Compound & Space group & Case & Functional & Remark & Result \\
\hline
Pt4SSe5Te2 & P1 & - & HISS & - & near-Fermi-level density of states (DOS, window half-width ≈ 0.4 eV) 0.145 states/eV per atom \\
VMoNi12In2 & I4/mmm, tetragonal & - & PBEsol & - & theoretical band-gap energy 0.00 eV \\
PuS & Fm-3m & P substituting for S, 1 in 16 & PET-OMat-S (machine-learned potential) & - & substitutional energy 0.96 eV \\
Sn3TeSe3 & P21/m, monoclinic & Se(Sn)^0 defect (next to 4 Se and 2 Te), 28-atom simulation cell, with respect to the elemental phases & PET-OMAD-S (machine-learned potential) & - & defect formation energy 0.91 eV \\
HfPtSe2Te2 & Cm & sheet, 2 layers & HSE06+D3(BJ) & - & theoretical Eg (direct) 0.914 eV \\
V6Ge2P & P31m, trigonal & v(V)^0 defect (13-fold site), 27-atom supercell & LDA & - & near-Fermi-level density of states (DOS, window half-width ≈ 0.4 eV) 0.928 states/eV per atom \\
Zr5Zn(1 1 0) & P4/mmm, tetragonal & 6.7 Å slab & r2SCAN+rVV10+SOC & - & near-Fermi-level density of states (DOS, window half-width ≈ 0.2 eV) 1.365 states/eV per atom \\
Y8As4P3S & R-3m, rhombohedral & - & HSEsol & - & near-Fermi-level density of states (DOS, window half-width ≈ 0.4 eV) 0.147 states/eV per atom \\
SbTeCl & P3m1 & sheet, 1 layer & HISS+SOC & - & theoretical Eg (direct) 2.354 eV; orientationally averaged effective hole mass (harmonic average) 1.012 m0 \\
TiCoAl(0 0 1) & Cmcm, orthorhombic & 10.0 Å slab & LDA & - & near-Fermi-level density of states (DOS, window half-width ≈ 0.2 eV) 0.930 states/eV per atom \\
La4In3GaO12 & P-1 & - & r2SCAN & doubtful & orientationally averaged effective hole mass (harmonic average) 1.191 m0 \\
Mg2Cd2HgS5 & P1, triclinic & Cu(Mg) defect (site 2 of 2), substituted fraction x = 1/6 & r2SCAN+D3(BJ) & - & net magnetic moment of the simulation cell (spin only) 1 μ_B; maximum site-projected spin moment 0.406 μ_B \\